Be<sub>3</sub>B<sub>2</sub>C (space group Pnma), element: B by GIPAW in r2SCAN-L, on the structure from r2SCAN => largest span of ¹¹B's shielding 30.4 ppm